Simulation summary

According to r2SCAN on r2SCAN+rVV10 geometries, a surface O atom (bonded to 4 In; 1.8 Å below the surface's top heavy atom; one of 9 alike) of fluorinated bixbyite In₂O₃(111) surface (3.4 bridging F/nm²) has a Bader charge of O (ground state) of -1.26 e, a Bader charge of O (with the core hole, counting its charge) of -0.81 e and a range of the initial-state O 1s shifts over the like atoms (highest less lowest) of 0.13 eV.